Calculated properties

When W substituting for Al at the Σ3 (112)[1$\bar{1}$0] symmetric tilt grain boundary in CsCl-type RuAl (areal solute density 1.15 atoms/nm²) is calculated with r2SCAN meta-GGA, the shortest W-Ru distance is 2.53 Å, the shortest W-Al distance is 3.02 Å, the Bader charge of the W solute is 0.86 e and the expansion normal to the boundary, relative to the clean one is 0.03 Å.
When the reaction H* + H* → H2(g) (recombinative desorption) at neighbouring atoms of two dimers in one row (Si-H and Si-H) on otherwise clean Si(001)-2×1 in which one Sn atom sits in the nearest like top site that has no bond to the site (surface supercell of 2.36 nm²) is calculated with transition-state theory on HSE06-D3(BJ)//r²SCAN+rVV10 (remark: r2SCAN+rVV10 missed its lab check on barriers; a bare dimer is flat rather than buckled in some state), the log10 of the rate constant of crossing the barrier in s⁻¹ (400 °C) is -2.2, the log10 of the rate constant of crossing the barrier in s⁻¹ (600 °C) is 1.6, the log10 of the rate constant of crossing the barrier in s⁻¹ (800 °C) is 3.9 and the log10 of the rate constant of crossing the barrier in s⁻¹ (1000 °C) is 5.6.
We ran HSE06 (relaxed in HSE06) on the nitrogen-on-oxygen substitutional defect in amorphous indium-gallium-zinc oxide (In:Ga:Zn molar ratio of 4:2:3) (oxygen site, original nearest neighbors: Zn 2.08 Å, In 2.11 Å, In 2.18 Å, In 2.21 Å) (remark: a learned potential made the glass; not checked against measurements, and a related check on crystals missed; one site in one model) and found that its effective correlation energy U is 0.15 eV.
We ran HSE06 on r²SCAN+rVV10 geometries on CaTiO$_{3}$ (perovskite, 8 f.u.) with N-for-O substitution (×2) and O vacancy (×1) (lowest-energy configuration found, zero stress, space group P1) (remark: not checked against measurements) and found that its calculated band gap is 3.08 eV.
We ran r2SCAN meta-GGA on an Al$_{Ga}$-N$_{O}$ pair in ZnGaInO$_{4}$ (P2/m, monoclinic) (Ga and Zn ordered in rows, charge +2, C1 but nearly Cs symmetry, atom: the defect's Al, with 4 O and 1 N as neighbours) (remark: the defect has a further local mode, which wasn't calculated) and found that its single-atom (Einstein) wavenumber (stiffest axis, with all other atoms held) is 561 cm-1, its single-atom (Einstein) wavenumber (middle axis, with all other atoms held) is 528 cm-1 and its single-atom (Einstein) wavenumber (softest axis, with all other atoms held) is 428 cm-1.
We ran r²SCAN+rVV10 on hydroxylated monoclinic HfO$_{2}$($\bar{1}$11) with 2.3 terminal OH, 2.3 bridging OH and 2.3 H$_{2}$O per nm², with SiF$_{4}$ adsorbed (0.76 intact molecules per nm²) (remark: a bond of the surface opens) and found that its deformation energy of the surface is 1.65 eV, its deformation energy of the adsorbate is 3.86 eV, its interaction energy of the deformed adsorbate and surface is -7.53 eV, its nonlocal dispersion term of the adsorption energy is -0.39 eV, its zero-point energy change on adsorption is 0.03 eV and its highest harmonic wavenumber of the adsorbate is 839 cm-1.
When a Zn atom (in C2H5Zn; bonded to C, and to 3 Ru of the surface) of the adsorbed product of the step ZnEt2 → ZnEt* + Et* on bare Ru(0001) (coverage 0.99 per nm²) is calculated with r²SCAN+rVV10 (remark: the product may have lower forms), the bond length Zn-C is 1.96 Å, the shortest bond length Zn-Ru (to the surface) is 2.63 Å, the longest bond length Zn-Ru (to the surface) is 2.69 Å and the height above the adsorbate-free surface's top heavy atom is 2.1 Å.
When the gas-phase reaction SiCl2I2 → SiCl2 + I2 is calculated with transition-state theory on r²SCAN-D4//PBE0-D3(BJ) with Lindemann falloff (remark: the same calculation in ωB97M-V missed its lab check on main-group rates; the saddle lies below the separated products; the program warned about an electronic state), the log10 of the rate constant in s⁻¹ (300 °C, in 100 Pa of N2) is -12.8.
When *SiF$_{4}$ → *SiF$_{3}$ + *F over Mo(110) is calculated with harmonic transition-state theory on r²SCAN+rVV10//rev-vdW-DF2 (remark: the same calculation in rev-vdW-DF2 missed its lab check on barriers; the saddle is mainly another motion than the bond's breaking), the log10 of the forward rate constant in s⁻¹ (200 °C) is 11.2, the log10 of the forward rate constant in s⁻¹ (300 °C) is 11.3, the log10 of the forward rate constant in s⁻¹ (400 °C) is 11.4, the log10 of the backward rate constant in s⁻¹ (300 °C, per site at unit coverages) is 2.5 and the log10 of the reaction probability per collision from the gas (300 °C) is -0.9.
When the reaction O-H* + Ru(dmbd)(CO)3 → O-Ru(CO)3(dmbd·H)* (Ru(dmbd)(CO)3 = tricarbonyl(2,3-dimethylbutadiene)ruthenium) on a-Al$_{2}$O$_{3}$ with a surface OH coverage of 7.2 per nm² (supercell area of 1.11 nm²) is calculated with ωB97M-V//r²SCAN+rVV10 (remark: not checked against measurements; one patch of a glass that a learned potential made; the slab has a lower form), the reaction energy (from the separated reactants to the adsorbed products) is -0.23 eV.
When Nb7P4 (C2/m) (r2SCAN structure, axes b < c < a) is calculated with r²SCAN+SOC + Boltzmann transport with a constant mean free path (remark: the same calculation in r2SCAN missed its lab check), the ordinary weak-field Hall coefficient at 295 K (negative if electron-like) (averaged over directions) is -2.77 ×10⁻¹⁰ m³/C.
When the reaction phenol → C6H5O* + H* (by C-H scission) on pristine W(110) (supercell area of 1.13 nm²) is calculated with rev-vdW-DF2//r²SCAN+rVV10 (remark: not checked against measurements), the reaction energy (from the separated reactants to the adsorbed products) is -2.73 eV.
When the reaction Ge-H* + MoO2Cl2 → Ge-MoO2Cl* + HCl (ligand exchange on a hydrogen-ended surface) on Ge(111), with one H on each top Ge atom (1.25 nm² cell) is calculated with rev-vdW-DF2//r²SCAN+rVV10 (remark: not checked against measurements), the activation barrier (from the adsorbed state) is 1.13 eV, the transition-state energy (relative to the separated reactants) is 0.86 eV, the reverse barrier (from the adsorbed products) is 0.46 eV and the overall barrier (largest rise from any state to a later one, desorption included) is 1.13 eV.
We ran ωB97M-V//ωB97X-D3(BJ) on the gas-phase dissociative electron attachment e⁻ + Al(O)H → AlO + H⁻ (remark: not checked against measurements) and found that its thermochemical threshold energy at 0 K is 2.34 eV.
We ran TASK on r²SCAN geometries on InP:Mg (F-43m, N_Mg = 7.3×10²⁰ cm⁻³, 3.7% of In sites) (without spin-orbit coupling, r2SCAN+rVV10 cell size and shape kept as before doping, periodically spaced neutral dopants) (remark: not checked against measurements) and found that its band velocity relative to the undoped band's (corrected for the array's band folding, at the Fermi surface) is 0.95, its spectral weight kept by the unfolded band (at the Fermi surface) is 98 %, its share of the band on Mg (at the Fermi surface) is 0.4 % and its share of the band on the replaced atom before doping (at the Fermi surface) is 0.9 %.
We ran DFT-LDA on an anti-aligned HfS$_{2}$ bilayer in the AbC AcB registry (layers pressed together at 8 GPa, registry given from bottom to top, anions as capital letters) (remark: not checked against measurements) and found that its interlayer spacing between the facing atomic planes is 2.416 Å, its electrostatic potential step (vacuum above minus below) is 25.5 mV, its interlayer shear mode of rigid layers is 28.1 cm-1, its interlayer breathing mode of rigid layers is 67.9 cm-1 and its mean electrostatic potential at the upper layer's atoms minus the lower's is 6.4 mV.
When the Al(CH$_{3}$)$_{3}$ adsorbate on the Al termination of θ-CuAl$_{2}$(001) with an existing adlayer of 6.8 CH$_{3}$ per nm² (A = 1.46 nm²) is calculated with RPBE//rev-vdW-DF2 (remark: the same calculation in rev-vdW-DF2 missed its lab check on clean surfaces; the surface itself rearranges), the adsorption energy (negative if bound) is 0.22 eV.
When the reaction Si-N + NH3 → Si-NH2 + H-N of one molecule with one Si-N bond in amorphous phase of Si$_{3}$N$_{4}$ (transition-state structure, one representative bond of initial length 1.74 Å between the attacked Si (bound to 4 N) and the departing N (bound to 3 Si, at 109° and 130° to the bond)) is calculated with r²SCAN+rVV10 (remark: a learned potential made the glass; the attacked bond doesn't fully break; a higher saddle may lie on the way), the imaginary wavenumber with the rest of the glass held still is 940 cm-1, the distance from the attacked Si to the leaving N is 1.92 Å, the distance from the attacked Si to the molecule's N is 1.85 Å, the distance from the molecule's N to the transferred H is 1.36 Å and the distance from the leaving N to the transferred H is 1.19 Å.
We ran transition-state theory with Eckart tunneling on ωB97M-V//ωB97X-D3(BJ) on the gas-phase ligand exchange via proton transfer TiI4 + (CH3)2NNH2 → Ti(CH3N(CH3)NH)I3 + HI (remark: this method missed its lab check on rates; overstated, as the saddle lies below the reactants) and found that its log10 of the rate constant in cm³ molecule⁻¹ s⁻¹ (100 °C, high-pressure limit) is -14.9, its log10 of the rate constant in cm³ molecule⁻¹ s⁻¹ (200 °C, high-pressure limit) is -15.0, its log10 of the rate constant in cm³ molecule⁻¹ s⁻¹ (300 °C, high-pressure limit) is -15.0 and its log10 of the rate constant in cm³ molecule⁻¹ s⁻¹ (400 °C, high-pressure limit) is -15.0.
When a C atom (bonded to 2 H, and to 3 Cu of the surface) of intact adsorbed CH2 on bare Cu(111) surface (coverage 1.14 × 10¹⁴ cm⁻²) is calculated with PBEsol ΔSCF on r²SCAN+rVV10 geometries (remark: not checked against measurements), the core-level C 1s binding-energy shift (relative to C bonded to 4 H in gaseous CH4, after adding the adsorbate-free surface's work function) is -3.06 eV.
We ran r²SCAN+rVV10 on the etch step (*Si)2(*SiH)CH + H2O2(g) → (*Si)2CH(OH) + *SiH(OH) (H2O2 breaking the C-Si dimer bond; C in place of the reacting Si atom) on Si(100)-(2×1), with one H on each dimer atom (1.18 nm² cell) and found that its zero-point correction to the reaction energy (from the separated reactants to the product) is 0.10 eV.
We ran DFT (PBEsol) on ZrO$_{2}$ (Pca2₁) doped with Ti at 12.5% of the cation sublattice ((111) film, biaxial strain ε = 0%, one quasi-random cation arrangement in a Zr$_{28}$Ti$_{4}$O$_{64}$ cell) (remark: not checked against measurements) and found that its lattice constant a is 5.247 Å, its lattice constant b is 4.999 Å and its lattice constant c is 5.041 Å.
When 6.25 cat.% Sr-doped tetragonal (P42/nmc) HfO$_{2}$ with charge-compensating vacancies on 3.12% of the oxygen sites and the dopants filling consecutive cation planes perpendicular to the c axis of the polar phase (unstrained Hf$_{30}$Sr$_{2}$O$_{62}$ supercell) is calculated with HSE06 hybrid DFT (remark: not checked against measurements; the tetragonal cell is distorted, and is tetragonal only on average), the mean optical permittivity is 4.33.
When a Zn atom (bonded to 4 O at 1.91 to 2.03 Å) in amorphous 1:1:4 indium-gallium-zinc oxide (pristine, quenched model 2) is calculated with r²SCAN with semicore states (remark: such values missed their lab check; a learned potential made the glass), the quadrupole coupling C_Q of ⁶⁷Zn is -21.1 MHz.